Simulation summary

compound & space group & theory & specific heat capacity at constant volume c_V (T = 298 K) [kJ/(kg K)] \\
\hline
Mg2AlCr3S8 & R-3m & r2SCAN meta-GGA & 0.621 \\
cadmium tin fluoride CdSnF6 & R-3, no. 148 & r2SCAN meta-GGA & 0.489 \\
CoIn2GeO6 & R3, no. 146 & r²SCAN+U & 0.419 \\
CsEuAsS3 & P21/c & r²SCAN+rVV10 & 0.308 \\